DFT results

| Crystal | Symmetry | Functional | Result |
|---|---|---|---|
| Sc5Mg2Ir2In | P4/mbm | r²SCAN | states at Fermi level with spin-orbit coupling 0.72 per eV per atom |
| Zr2FePt9 | P4/mmm | r²SCAN | states at the Fermi level 0.35 per eV per atom |